First-principles data

We ran PBEsol on rescaled r2SCAN geometries on Os2Al3 (space group I4/mmm) (remark: not checked against measurements) and found that its bulk Sharvin conductance per unit area in the [100] direction at 300 K is 0.558 ×10¹⁵ S/m².